formula	space group	method	remark	lowest Γ-point phonon frequency excluding acoustic modes (imaginary reported as negative) [1/cm]
Ca2PdIn	P4/mmm	PET-OMat-S (machine-learned potential)	doubtful: it relaxed to a cell whose proportions differ from the given one's by over 8%	50.91
orthorhombic ordered Cd0.4Hg0.6Te	Imm2, no. 44	Stillinger-Weber (force field)	-	35.01
tetragonal Be2SSe4Zn3	I-4m2, no. 119	PBEsol	-	56.66
rhombohedral ordered Zr0.75Ti0.25Se2	R-3m, no. 166	rev-vdW-DF2	-	-62.96
monoclinic Pt3S4Se4Sn	Cm, no. 8	PET-OMat-S+D3(BJ) (machine-learned potential)	-	40.03
hexagonal AsP2Ta3	P-6m2, no. 187	MACE-MPA-0 (machine-learned potential)	-	85.02
orthorhombic Au-Cu-In compound AuCu3In	Imma, no. 74	PBEsol	-	47.89
tetragonal Sr-Ru-Sn compound SrRuSn3	I4mm, no. 107	PBEsol	-	62.04
hexagonal GeHf4N2P	P-6m2, no. 187	PET-MAD-S 1.6 (machine-learned potential)	-	81.96
rhombohedral tantalum niobium carbide Ta2Nb2C3	R-3m, no. 166	PET-OMAD-S (machine-learned potential)	-	58.48
orthorhombic As2Fr2Ge	Ibam, no. 72	PET-MAD-S 1.6 (machine-learned potential)	-	30.56
Ba2MgBi2	Cmc21	PBEsol	-	40.18
cubic Mg-Sc-Ir-Ni compound MgScIrNi	F-43m, no. 216	PET-OMat-S (machine-learned potential)	-	136.8
tetragonal Ru-Ir-Ga compound RuIr5Ga4	P4/mmm, no. 123	PBEsol	-	36.89
orthorhombic indium gallium aluminum antimonide InGaAl3Sb5	Imm2, no. 44	PBEsol	-	37.81
cubic Hf-Pd-Cu-Ga compound HfPdCuGa	F-43m, no. 216	PBEsol	-	117.3
tetragonal At2Cs2ORb2	I4/mmm, no. 139	PBEsol	-	27.32
monoclinic strontium vanadium oxide SrV3O8	C2/m, no. 12	SevenNet-l3i5 (machine-learned potential)	-	45.33
monoclinic Au-Ag compound Au3Ag7	C2/m, no. 12	EAM (force field)	-	51.06
ZrPd4Al3	R-3m	PET-OMat-S (machine-learned potential)	-	74.82
tetragonal V-Ga-Al compound V5GaAl2	I4/mmm, no. 139	PBEsol	-	151.9
tetragonal Zr-Nb-Mo compound ZrNb2Mo	P4/mmm, no. 123	MACE-MPA-0 (machine-learned potential)	-	106.7
SrMgAgZn	R3m	PET-MAD-S 1.6 (machine-learned potential)	-	81.58
monoclinic Ti-Pd compound Ti3Pd7	C2/m, no. 12	PET-OMAD-S (machine-learned potential)	-	84.89
monoclinic vanadium molybdenum arsenide VMoAs4	Cm, no. 8	PBEsol	-	131.7
rhombohedral Al2AsB3P4	R3m, no. 160	PBEsol	-	71.30
CoCu	P4/nmm	MACE-MPA-0 (machine-learned potential)	-	123.6
monoclinic BaFSbSe2	P2_1/c, no. 14	SevenNet-0+D3(BJ) (machine-learned potential)	-	14.17
tetragonal tin molybdenum oxide SnMoO4	I4_1md, no. 109	PET-OMat-S (machine-learned potential)	not the ground state	123.9
tetragonal Y-Rh-Au compound YRhAu2	I-4m2, no. 119	PET-MAD-S 1.6 (machine-learned potential)	-	89.53
Fe2CuAl3	P4/mmm	MACE-MPA-0 (machine-learned potential)	-	132.6
trigonal rubidium sodium iridium chloride Rb2NaIrCl6	P-3m1, no. 164	PET-OMAD-S+D3(BJ) (machine-learned potential)	-	54.67